Calculated properties

[rev-vdW-DF2] c-[CCH2CH2CHCCH2CHCH]* + O* → c-[CCH2CHCHCCH2CHCH]* + OH* on Rh(100): C-H separation at the saddle point for the dissociating bond = 1.36 Å, transition-state H–O distance for the bond being formed = 1.21 Å, imaginary frequency of the transition state (magnitude, rigid slab) = 1279 cm-1, net Bader charge of the adsorbate at the transition state = -0.97 e, ZPE difference between transition state and initial state = -0.14 eV
[rev-vdW-DF2] (CH3)3CNH2(a) → CH3C(CH2)(CH3)NH2(a) + H(a) on Ru(0001) precovered with 1.3 hexafluoroacetylacetonato ligands/nm², 1.59 nm² cell, hfac: hexafluoroacetylacetonate: C-H separation at the saddle point for the dissociating bond = 1.56 Å, imaginary frequency of the transition state (magnitude, rigid slab) = 964 cm-1, net Bader charge of the adsorbate at the transition state = 0.13 e, ZPE difference between transition state and initial state = -0.16 eV
[rev-vdW-DF2] reaction Ir(cod)(Cp)* + O* → Ir(cyclo[CCH2CH2CHCHCH2CH2CH])(Cp)* + OH* on Ir(111) precovered with 7.4 O per nm², 1.61 nm² cell, cod: 1,5-cyclooctadiene (remark: the barrier may be too high, as the path starts above the reactants' lowest state): C-H separation at the saddle point for the dissociating bond = 1.38 Å, transition-state H–O distance for the bond being formed = 1.18 Å, imaginary frequency of the transition state (magnitude, rigid slab) = 879 cm-1, net Bader charge of the adsorbate at the transition state = 0.09 e, ZPE difference between transition state and initial state = -0.16 eV